{"compound": "BaSc2Pt2 intermetallic", "space_group": "I4/mmm", "system": "Ti_Sc, 1 in 10", "method": "r²SCAN", "remark": "doubtful: the average over energy may be far from the value at the Fermi level itself, and can even change the other way", "DOS within ~0.4 eV of EF [states/eV per atom]": 0.824}
{"compound": "TaAu4", "space_group": "C2/m", "system": "Cd substituting for Au (site 2 of 2), 1 in 24", "method": "r²SCAN", "DOS within ~0.4 eV of EF [states/eV per atom]": 0.595}